First-principles data

When MnGe4Se5 [No. 79] is calculated with LDA, the maximum site-projected spin moment is 4.083 μB. We ran r²SCAN on the (101) surface of Sm2Ti2O5S2 [I4/mmm] (3.7 Å film) and found that its maximum site-projected spin moment is 5.034 μB. When the (100) face of NbVO4 [No. 113] (7.0 Å thick) is calculated with r²SCAN, the maximum site-projected spin moment is 1.720 μB. We ran r²SCAN on the (001) surface of NiTa2O6 [P42/mnm] (9.0 Å film) and found that its maximum site-projected spin moment is 1.689 μB.